Calculated properties

crystal	case	theory	remark	binding energy of H relative to a free H atom (positive if bound), charge state +1 before and after binding [eV]
tin in place of indium plus added hydrogen close to where amorphous Al2O3 meets the (001) surface of bixbyite-phase In2O3	located in bixbyite-type In2O3 at a distance of 0.9 Å from interface 1	HISS	one site in one model; the passivant doesn't stay bonded at the defect; its depth differs with its charge; not checked against measurements	-0.50